[r2SCAN] Hf2CoIr2NiAl2 [P-4m2]: density = 12.76 g/cm³, mean distance to the nearest neighbour = 2.677 Å, lattice constant a = 4.374 Å, lattice constant c = 6.209 Å, mean distance from the Co site to its 8 nearest neighbours = 2.679 Å
[HSE06+D3] C2H4N2Se2 [P21/c, #14], under 0.5 GPa pressure: volume = 13.2 Å³/atom
[HSE06] W3Cr2 [P4/mmm]: theoretical band gap = 0.00 eV
[HSE06] PtSn4S8Se2 [P3m1, #156]: theoretical band gap = 1.10 eV